DFT results

formula	case	theory	remark	⁹¹Zr anisotropic hyperfine coupling constant b (A∥ = a + 2b) [MHz]
monoclinic zirconia	Ge–vacancy complex (Ge_Zr–v_O), charge -1, spin 1/2, on the O site with 3 Zr at a mean 2.09 Å, about C1 symmetry, nucleus: Zr with 6 O at 2.03 to 2.19 Å, 3.5 Å from the atom with the most spin	DD-PBE0 on HSE06 geometries	the isotropic part lacks core polarization	-4.84